| Formula | Space group | System | Theory | Remark | Result | experimental value |
|---|---|---|---|---|---|---|
| Ga$_2$InSc$_3$N$_6$ | C2/m | C2/m chemical order, 40% hetero-pairs | PET-OMAD-S (machine-learned potential) | - | average volume per atom 10.8 Å3/atom | - |
| Si8C5Ge3 | Cm | -2.4% uniaxial strain along [001] | r2SCAN | - | mean density of states in a window of roughly ±0.4 eV centred on E$_F$ 0.072 states/eV per atom; E$_{strain}$ 6.336 meV atom⁻¹; σ (uniaxial, tension positive) -6.375 GPa | - |
| SiTa | I$\bar{4}$m2 | - | PBEsol | - | average volume per atom 16.4 Å3/atom | - |
| AlBNSb | Pmm2 | - | LAK | doubtful: it includes the strain energy of another functional's geometry | formation energy from the elements 0.08 eV atom⁻¹ | - |
| ordered CuIn$_{0.5}$Ga$_{0.5}$O$_2$ | P$\bar{3}$m1 | uniaxial [0001] strain of +1% | PBEsol | - | mean transverse normal strain -0.390 % | - |
| BiSbTe$_3$ | - | ultrathin sheet, +3.2% equibiaxial in-plane strain | PET-OMAD-S (machine-learned potential) | without LO-TO splitting | highest-frequency Γ mode without LO–TO splitting 157 cm-1 | - |
| CrOF | - | ultrathin sheet | HSE06 | - | E$_{vac}$ − E$_{VBM}$ 8.41 eV | - |
| β-tritin tetranitride | P6$_3$/m | uniaxial [0001] strain of -4.5% | PBEsol | - | unit cell dimension a 8.940 angstrom; cell length c 3.280 angstrom; ρ 6.028 g/cm³; mean nearest-neighbour (NN) spacing 2.013 angstrom; shortest N–X distance (X in the first shell) 2.011 angstrom; first-shell N bond distance (max.) 2.056 angstrom | unstrained Sn3N4 (γ, spinel, Fd-3m): density 7.42 g/cm³ |
| Ni$_4$ZrSrP$_4$ | C2/m | (100) biaxial strain, ε = -1.5% | PBEsol | - | average volume per atom 13.4 Å3/atom | - |
| B1 caesium iodide | - | - | PBEsol | - | conduction-band effective mass 0.34 m_e | CsI (CsCl type, Pm-3m): electron mass 0.96 m_e (polaron mass) |
| BAs (boron monoarsenide) | P6$_3$/mmc | - | rev-vdW-DF2 | doubtful | cell length c 7.357 angstrom | - |
| Ru2NiGe2Si | P3m1 | at 6 GPa | PBEsol | - | relative volume change -2.578 % | - |